BaAgAuF₆ in #5, under +4.5% shear between [001] and [010] by PBEsol => theoretical band gap Eg 0.4 eV
Li₃PSSe₃ in #8 by HSE06 => theoretical band gap Eg 3.1 eV
Ca₃Cd₂Se₄Te in #8 by HSE06 => theoretical band gap Eg 2.1 eV
rhombohedral BaTiO₃ in #160 by HSE06 => theoretical band gap Eg 4.0 eV [expt.: BaTiO3 (perovskite, P4mm): band gap 3.3 eV (approximate)]